PtPd3Au2 (space group P4/mmm)
functional: r²SCAN
density of states within about 0.2 eV of the Fermi level: 1.162 states/eV per atom